Calculations on the band of the antisymmetric B-Cl stretch of Cl bonded to B (one mode per cell) at the reacting site after the step BCl3(g) → BCl2* + Cl* (at the two atoms of one dimer (bare Si and bare Si)) on otherwise hydrogen-saturated 2×1 silicon (001) surface (2.4 nm² per periodic cell) with r²SCAN+rVV10 (remark: the product may have lower forms) yield a harmonic frequency of 886 cm-1.